Computed values

compound; space group; system; functional; remark; result
gas-phase dissociation TiCl2(OMe)2 → TiCl2(OMe) + OCH3; -; -; B2GP-PLYP-D3(BJ)//ωB97X-D3(BJ); not checked against measurements; bond cleavage energy at 0 K 4.19 eV
Ir; Fm-3m, no. 225; substitutional Pb atom; RPBE + defect scattering theory; -; Δρ_0/c in the dilute limit 4.34 μΩ cm per at.%
splitting of adsorbed HCN into adsorbed CH and one nitrogen adatom on the silicon-terminated (10-11) plane of hexagonal MoSi2; -; -; r²SCAN+rVV10//rev-vdW-DF2; not checked against measurements; ΔE_r (each adsorbed species calculated separately) 0.18 eV
SiOCH, modeled as methylated amorphous SiO2 with 2.8 Si-CH3 and 1.4 OH per nm²; -; reaction O-H* + HfCpCl3 → O-Hf(C5H5)Cl2* + HCl (HfCpCl3 = trichloro(cyclopentadienyl)hafnium), 1.45 nm² surface unit cell; r²SCAN+rVV10; "one patch of a glass that a learned potential made; the slab may have a lower form"; "Bader charge of the reacting O atom at the transition state -1.49 e; Bader charge of the reacting H atom at the transition state 0.49 e; Bader charge of the reacting Hf atom at the transition state 2.41 e; Bader charge of the reacting Cl atom at the transition state -0.56 e"
the aqueous cleavage of the Si-H bond of SiHF2-H by HF2⁻; -; 3 further explicit waters, etchant at 1 mol/L, associative path; LC-ωPBE-D3(BJ)/SMD//B3LYP-D4; "this method missed its lab check; the change with temperature is unreliable"; lg(k/s⁻¹) per bond from Eyring theory at 80 °C and c(etchant) = 1 mol/L 5.6
initially bare α-MoO3(010) slab carrying 3.1 adsorbed HF per nm²; -; surface unit cell of 1.29 nm²; RPBE//r²SCAN+rVV10; the slab may be too thin; ΔE_vac vs. the unmodified surface (referenced to the potential deep in the slab) 0.04 eV
breakdown of CCHCHCC already adsorbed on Al/Ni-terminated NiAl(110) into CHCC* and CHC*; -; -; harmonic transition-state theory on r²SCAN+rVV10//rev-vdW-DF2; the same calculation in rev-vdW-DF2 missed its lab check on barriers; "log10 of the forward rate constant in s⁻¹ at 200 °C -1.1; log10 of the forward rate constant in s⁻¹ at 300 °C 1.4; log10 of the forward rate constant in s⁻¹ at 400 °C 3.2; log10 of the reverse rate coefficient in s⁻¹ per surface site at 300 °C, for unit coverages of the reacting species 6.1"
clean Cu(111); -; "H2 adsorbed on a full inhibitor layer of ethanol (bound by EtOH → C2H5O* + ½ H2; 4.7 per nm²), 1.48 nm² surface unit cell"; transition-state theory on r²SCAN+rVV10; this method missed its lab check on layers' densities and losses; "log10 of the desorption prefactor of the molecularly adsorbed species in s⁻¹ at 250 °C 11.8; log10 of the first-order rate constant for molecular desorption in s⁻¹ at 150 °C 12.6; log10 of the first-order rate constant for molecular desorption in s⁻¹ at 250 °C 12.5; log10 of the first-order rate constant for molecular desorption in s⁻¹ at 350 °C 12.4; log10 of the first-order rate constant for molecular desorption in s⁻¹ at 450 °C 12.3"
POF3 adsorbed on Ru(0001); -; -; r²SCAN+rVV10//rev-vdW-DF2; "the same calculation in rev-vdW-DF2 missed its lab check; some starts fell apart, so it may be short-lived"; "adsorption energy ΔE_ads (exothermic negative) -1.06 eV; ΔE_form (ref. H2O(g), PH3(g), HF(g), H2(g)) -3.10 eV"
isolated neutral P–Sb atom pair; -; head-on impact, CM-frame energies, lowest electronic state obtained; scalar-relativistic r²SCAN; not checked against measurements; "distance of closest approach r_0 at E = 1 eV 1.761 Å; distance of closest approach r_0 at E = 3 eV 1.698 Å; distance of closest approach r_0 at E = 10 eV 1.558 Å; distance of closest approach r_0 at E = 30 eV 1.348 Å; distance of closest approach r_0 at E = 100 eV 1.055 Å; distance of closest approach r_0 at E = 300 eV 0.806 Å"
gaseous SiHF2; -; name: difluorosilyl radical; binary-encounter-Bethe (BEB) theory on Hartree-Fock orbitals with an ωB97M-V threshold; not checked against measurements; electron energy at which the ionization cross section peaks 96 eV
2H-MoS2; P63/mmc; interstitial P; HSE; -; "nearest-neighbour P–S distance, charge state 0 1.92 Å; nearest-neighbour P–S distance, charge state -1 1.88 Å"
Si3Ti5; P63/mcm, no. 193; vacancy on the Ti sublattice; r²SCAN; "not checked against measurements; uses lower magnetic states in which it wasn't relaxed"; "migration volume in the basal plane 8.2 Å3; Vineyard prefactor of the jump rate, basal-plane hop 4.6 THz; absolute value of the imaginary vibrational frequency at the transition state for diffusion within the basal plane 4.6 THz"
BuNH2 adsorbed on TiN(111), with a full layer of O in the places of the next N; -; molecular adsorption, coverage 1.08 nm⁻²; rev-vdW-DF2; "not checked against measurements; an idealized termination; a bond of the surface opens"; adsorbate binding energy E_b (more negative = stronger binding) -1.02 eV
clean Mo(110); -; one impact of a neutral 25 eV F atom, perpendicular incidence, nominal impact point 0.1 Å from the topmost Mo, incidence axis 0.10 Å from Mo in the top layer and 1.47 Å from Mo 2.1 Å below that layer, T_s = 0 K, depth zero at the host's topmost atom and increasing into the bulk; r²SCAN molecular dynamics; one trajectory, not a mean; "substrate kinetic energy E_k at 65 fs 5.32 eV; substrate kinetic energy E_k at 275.5 fs 4.71 eV"
the aqueous reaction H2O2 + SiH(OH)(SiH3)2 → H2O + Si(OH)2(SiH3)2; -; undissociated molecules at 1 mol/L in pure water, no explicit solvent; ωB97M-V/SMD//B3LYP-D4; checked against only a few measurements; "change in Gibbs energy on reaction at 25 °C -431.0 kJ/mol; electronic energy change of the reaction -449.5 kJ/mol"
gas-phase reaction Ir(Me-amd)(C2H4)2 → Ir(Me-amd)(C2H4) + C2H4; -; Me-amd: N,N'-dimethylacetamidinato; a collision-limit estimate on CCSD(T)//PBE0-D3(BJ); not checked against measurements; "maximum possible log10 k∞ at 200 °C, k∞ in s⁻¹ -4.3; maximum possible log10 k∞ at 300 °C, k∞ in s⁻¹ -0.3; maximum possible log10 k∞ at 400 °C, k∞ in s⁻¹ 2.5"
YGaI; P-3m1; r2SCAN structure; HSE06 + Boltzmann transport with a constant mean free path; "not checked against measurements; without dispersion, so weakly bound layers or chains may lie too far apart; its Fermi surface is small, so slight doping could change this greatly"; "[ρ(B) − ρ(0)]/ρ(0) (orbital, B ⊥ J, mean of three axes, Bλ = 100 T nm) 1.8 %; [ρ(B) − ρ(0)]/ρ(0) (orbital, B ⊥ J, mean of three axes, Bλ = 1000 T nm) 84 %; ordinary (orbital) longitudinal magnetoresistance averaged over three axes at a field–mean-free-path product of 100 T nm 0.15 %; ordinary (orbital) longitudinal magnetoresistance averaged over three axes at a field–mean-free-path product of 1000 T nm 2.3 %"
N at the Mo(110)/β-Si3N4(0001) coincidence interface; -; 1.05 nm² of interface per solute atom, surface cell ratio 15:2, relative rotation 19.5°, residual Si3N4 strain 3.6% / 1.5%; RPBE; "the same calculation in r2SCAN missed its lab check; an idealized interface, with no sites tried inside the Si3N4; the fracture surfaces are metastable"; Rice-Wang change in cleavage work per impurity atom (negative when embrittling), impurity left on the Mo side of the cleaved interface -0.71 eV
4H-CSi; P63mc, no. 186; Li-on-C substitution, 4H polytype, Li displaced from the quasi-cubic C site into a vacancy-interstitial-like configuration, q = -1; HSE; from a small supercell, whose images affect the defect strongly; "3rd shortest Li–Si distance, counting neighbors of Li and of its unrelaxed position 2.19 Å; k_stretch(Li–Si) for the 3rd closest Si to Li among those adjacent to it or to its initial site 5.8 eV/Å²; distance r(Li–Si) to the 4th–6th closest Si (counting the neighbours of Li and those of its starting position) 2.43 Å; stretching constant k(Li–Si) for the 4th–6th nearest Si among atoms neighboring Li or its starting site 3.0 eV/Å²; d(Li–Si) for the 7th closest Si atom among the neighbours of Li and of its initial site 2.75 Å; k_stretch(Li–Si) for the 7th closest Si to Li among those adjacent to it or to its initial site 1.1 eV/Å²"
orthorhombic F3Y; Pnma, no. 62; Sn-on-Y substitution; HSE; "the host's gap may be too narrow; this method missed its lab check"; "(+1/−1) level relative to the valence band maximum 4.93 eV; (+1/−1) level's depth below the conduction band minimum 5.34 eV"
Rh(CH2CHCH2)(CO)2 + HI → RhI(CO)2 + CH3CHCH2 protolysis transition state in the gas phase; -; 2-step reaction in the singlet state, step 2; ωB97X-D3(BJ); -; "imaginary frequency magnitude 717 cm-1; bond length d_Rh–H of the additional bond between the two reacting species 1.60 Å; order of the additional rhodium-hydrogen bond between the two reacting species from Mayer analysis 0.60; Hirshfeld group charge Q of the atoms originating from the first reactant 0.36 e"
clean (2×1)-reconstructed Si0.75Ge0.25(001) under −1.0% epitaxial strain, matched to Si; -; reaction SiH4(g) → SiH3* + H* (dissociative adsorption) at the two atoms of one dimer (bare Ge and bare Ge), surface cell area 2.36 nm²; HSE06-D3(BJ)//r²SCAN+rVV10; "not checked against measurements; one random arrangement of the alloy"; "reactant adsorption energy (negative if bound) -0.51 eV; E_rxn (product vs. separated reactants) -1.66 eV"
wurtzite AlN; P63mc; P on Al's site, neutral, 1e20 defects/cm³, averaged over directions; HSE06 (partly with r²SCAN force constants) + T-matrix and Boltzmann transport; the same calculation in r2SCAN missed its lab check; "300 K lattice thermal conductivity with phonon MFPs boundary-limited to 20 nm 27.4 W/(m·K); 300 K lattice thermal conductivity with phonon MFPs boundary-limited to 100 nm 54.7 W/(m·K); 300 K lattice thermal conductivity with phonon MFPs boundary-limited to 1000 nm 87.0 W/(m·K)"
the gas-phase ion-pair formation e⁻ + SiMe(OMe)2 → Si(OMe)2⁺ + CH3⁻ + e⁻; -; -; ωB97M-V//ωB97X-D3(BJ); not checked against measurements; thermodynamic threshold (T = 0 K) 10.10 eV
electron-impact dissociative attachment of SiF2Cl2 gas forming SiF2Cl and Cl⁻; -; -; ωB97M-V//ωB97X-D3(BJ); not checked against measurements; thermodynamic threshold (T = 0 K) 1.41 eV
α-AlF3(01-12) carrying one AlF3 adspecies; -; "ligand transfer F* + SiCl4 → Cl* + SiFCl3, which hands Cl to the added Al atom (originally bonded to 5 F; already with 2 Cl in place of as many F), surface unit cell of 1.92 nm²"; ωB97M-V//r²SCAN+rVV10; "not checked against measurements; a state may be metastable"; overall reaction energy for the lowest-energy surface structure found, separated reactants to separated products -0.13 eV
Ca/Si co-substituted wurtzite GaN with cation-site fractions of 4.17% Ca and 4.17% Si; -; zero stress, single Ga44Ca2Si2N48 SQS, monodomain state; HSE; not checked against measurements; "elastic constant C11 347 GPa; elastic constant C12 130 GPa; elastic constant C13 101 GPa; elastic constant C33 375 GPa; elastic constant C44 95 GPa"
Si0.5Ge0.5(100)-(2×1), with one F on each dimer atom; -; "etch step (*Ge)SiF3 + HF(g) → *GeH + SiF4(g) (HF breaking the last Si-Ge back bond; once the site has reacted with 2 F2), at a site where one Si atom starts bonded to F at 1.56, F at 1.59, F at 1.59, Ge at 2.36 Å, 1.22 nm² cell"; r²SCAN+rVV10; "one random arrangement of the alloy; other bonds change too"; zero-point correction to ΔE_r, non-interacting reactants to non-interacting products 0.01 eV
self-trapped-hole peroxide center with net charge +2 in amorphous Ga-Zn mixed oxide ([Ga]:[Zn] = 2:1); -; within a few Å of a VBM O site, initial bonds: O–Zn 1.81 Å, O–Zn 1.84 Å, O–Zn 1.91 Å; r²SCAN; "a learned potential made the glass; not checked against measurements, and a related check on crystals missed; one site in one model; the holes would rather be in the valence band"; "(+2/0) level's depth below the conduction band minimum 1.99 eV; (+2/0) level relative to the valence band maximum -0.44 eV"
an O vacancy with added N near the interface of amorphous Al2O3 on amorphous InGaZn4O7; -; 6.4 Å into the amorphous InGaZn4O7 from interface 1; TASK; "one site in one model; shallow levels aren't counted; includes a wider rearrangement of the stack"; "q(E_F = E_VBM), a-InGaZn4O7 3 e; equilibrium charge state at E_F = E_C in a-InGaZn4O7 -1 e"
fluorinated silicate glass (SiOF) containing 7 at.% F (Si36F8O68 cell); -; reaction Si-O + HF → Si-F + H-O of one molecule with one Si-O bond, single site selected for low E_TS, d(Si–O) = 1.62 Å, θ(Si–O–Si) = 122°, attacked Si bonded to 1 F + 3 O, leaving O to 2 Si; PBE0-D3(BJ) on r²SCAN+rVV10 geometries; "not checked against measurements; the glass is a bond-switching model"; energy of the unreacted molecule adjacent to the bond vs. the isolated molecule and guest-free glass -0.31 eV